Computed values

Task: estimate the PBEsol + Boltzmann transport result for fcc Rh(110) with one adsorbed H atom per cell (123 Å² surface cell) (remark: the same calculation in r2SCAN missed its lab check).
Answer: 1 - p (0 for a specular surface) 0.508, Δρ·d per surface, thick-film limit, averaged over current directions 3.05 μΩ cm nm, resistivity size-effect coefficient per surface, Δρ × t, thick-film limit, transport along [1-10] 2.34 μΩ cm nm, resistivity size-effect coefficient per surface, Δρ × t, thick-film limit, transport along [001] 3.75 μΩ cm nm, σ_diff per defect 3.3 Å² and Δ(ρd) at 1 defect/nm², relative to the clean surface 0.20 μΩ cm nm

Q: What does r2SCAN + Boltzmann transport give for S adatom on hcp Ru(11-20), one per simulation cell (80 Å² surface cell) (remark: this method missed its lab check)?
A: The 1 - p (0 for a specular surface) is 0.740, the Δρ·d per surface, thick-film limit, averaged over current directions is 5.69 μΩ cm nm, the resistivity size-effect coefficient per surface, Δρ × t, thick-film limit, transport along [0001] is 2.97 μΩ cm nm, the resistivity size-effect coefficient per surface, Δρ × t, thick-film limit, transport along [1-100] is 8.42 μΩ cm nm, the σ_diff per defect is 8.9 Å² and the Δ(ρd) at 1 defect/nm², relative to the clean surface is 0.68 μΩ cm nm.

Q: What does r2SCAN + Boltzmann transport give for bcc Mo(100) with a flat, clean surface (primitive surface cell) (remark: this method missed its lab check; the bare face reconstructs in a wider cell)?
A: The 1 - p (0 for a specular surface) is 0.754, the surface-scattering contribution to the resistivity–thickness product per surface, thick-film limit is 9.64 μΩ cm nm, the fraction of drift momentum lost in electron scattering, 1 - p, before relaxation (0 if specular) is 0.670 and the Δρ·d per surface, thick-film limit, p = 0 is 12.79 μΩ cm nm.

Q: What does LAK + Boltzmann transport give for Al-terminated CsCl-type NiAl(100) roughened by 0.25 monolayer of its own atoms on random lattice sites (mean of 2 samples, 131 Å² surface cell) (remark: the same calculation in r2SCAN missed its lab check on pure metals)?
A: The 1 - p (0 for a specular surface) is 0.761 and the surface-scattering contribution to the resistivity–thickness product per surface, thick-film limit is 8.58 μΩ cm nm.

Q: What does r2SCAN + Boltzmann transport give for the (111) face of face-centered cubic iridium with 0.25 monolayer of iridium adsorbed at random lattice positions (mean of 2 samples, 102 Å² surface cell) (remark: this method missed its lab check)?
A: The 1 - p (0 for a specular surface) is 0.832 and the surface-scattering contribution to the resistivity–thickness product per surface, thick-film limit is 4.88 μΩ cm nm.